First-principles data

When a surface O atom (bonded to 2 Hf, and to Si of the adsorbate; 0.1 Å above the adsorbate-free surface's top heavy atom) beside reacted Si(OEt)4 (split into C6H15O3Si (on Hf and O) and C2H5O (on Hf)) on bare, unpassivated (001) surface of the monoclinic polymorph of HfO₂ (adsorbed at a surface density of 0.95 × 10¹⁴ per cm²) is calculated with r2SCAN+rVV10 (remark: the surface is metastable, as it has a lower form; other products may be lower), the shortest O-Hf bond distance is 2.07 angstrom, the largest bonded O–Hf distance is 2.60 angstrom and the interatomic distance of the O-Si bond (substrate to adsorbate) is 1.59 angstrom.